First-principles data

O4Sr2Zr in No. 55, +1% (010) biaxial strain | PBE | hole conductivity effective mass (directional harmonic mean) 1.367 m_0 | strain energy 1.564 meV per atom | mean in-plane stress (negative in compression) 1.762 GPa
tin monosulfide, nanosheet, under an in-plane biaxial strain of -0.75% | PBEsol | hole conductivity effective mass (directional harmonic mean) 0.151 m_0 | strain energy 1.063 meV per atom | average in-plane stress (tensile positive) -0.374 N/m
cubic hafnia, pressurized to 3 GPa | r2SCAN | hole conductivity effective mass (directional harmonic mean) 0.709 m_0
lanthanum oxyselenide in No. 164, +2% uniaxial deformation along [0001] | LDA | hole conductivity effective mass (directional harmonic mean) 0.899 m_0
palladium ditelluride, nanosheet, under an in-plane biaxial strain of +2% | PBEsol | hole conductivity effective mass (directional harmonic mean) 0.971 m_0 | strain energy 6.215 meV per atom | average in-plane stress (tensile positive) 0.786 N/m
α-germanium nitride, -2.25% uniaxial deformation along [1-100] | PBEsol (remark: doubtful) | hole conductivity effective mass (directional harmonic mean) 1.380 m_0 | strain energy 4.734 meV per atom
W4S3Se5 in P3m1 | LDA | hole conductivity effective mass (directional harmonic mean) 0.884 m_0
titanium orthosilicate in No. 65 | PBE | hole conductivity effective mass (directional harmonic mean) 1.884 m_0 | G_VRH 144.5 GPa | aggregate Young's modulus Y (VRH) 359.9 GPa
CaCdMg2Se4 in No. 8, +1% (001) biaxial strain | r2SCAN (remark: doubtful) | hole conductivity effective mass (directional harmonic mean) 0.910 m_0
anti-Ruddlesden-Popper Ca4OP2, +1.5% (110) biaxial strain | PBE | hole conductivity effective mass (directional harmonic mean) 0.424 m_0
Ba3O9Ti2Zr in No. 25 | PBE (remark: doubtful) | hole conductivity effective mass (directional harmonic mean) 1.250 m_0
N8PbSi5 in No. 6 | r2SCAN (remark: doubtful) | hole conductivity effective mass (directional harmonic mean) 1.913 m_0
MoSeTe in No. 160 | PW91 | hole conductivity effective mass (directional harmonic mean) 1.032 m_0
Cl3K2Na in No. 139, -1% (001) biaxial strain | PBE | hole conductivity effective mass (directional harmonic mean) 1.899 m_0 | strain energy 1.464 meV per atom | mean in-plane stress (negative in compression) -0.474 GPa
GaInSSe, nanosheet, uniaxial ε = -1% along the shortest lattice translation | PBE | hole conductivity effective mass (directional harmonic mean) 0.293 m_0 | strain energy 0.703 meV per atom | in-plane uniaxial stress (+ tensile, − compressive) -0.586 N/m
SSeSn in No. 164, +0.5% (0001) biaxial strain | PBE+D3(BJ) (remark: doubtful) | hole conductivity effective mass (directional harmonic mean) 0.689 m_0
ordered Hg0.25Zn0.75Te in No. 156 | PBE+D3 | hole conductivity effective mass (directional harmonic mean) 0.158 m_0
β-quartz silica, +2% (0001) biaxial strain, out-of-plane dimension fixed | PBE (remark: doubtful) | hole conductivity effective mass (directional harmonic mean) 2.574 m_0
GeO8Zr3 in No. 10 | SCAN | hole conductivity effective mass (directional harmonic mean) 1.950 m_0
ordered AlAs0.5P0.5 in No. 216 | PBEsol | hole conductivity effective mass (directional harmonic mean) 0.276 m_0
O6PbSnSrTi in No. 131 | PBE (remark: doubtful) | hole conductivity effective mass (directional harmonic mean) 1.381 m_0
cubic cesium calcium bromide | PBEsol (remark: doubtful) | hole conductivity effective mass (directional harmonic mean) 1.279 m_0
AgClSSr in No. 129 | BLYP | hole conductivity effective mass (directional harmonic mean) 0.970 m_0
N8Si5Zr in No. 6 | GFN1-xTB (tight binding) | hole conductivity effective mass (directional harmonic mean) 2.100 m_0 | G_VRH 52.44 GPa | aggregate Young's modulus Y (VRH) 141.2 GPa | Poisson's ratio (Hill) 0.346 | polycrystalline longitudinal elastic wave velocity v_l 8.108 km s⁻¹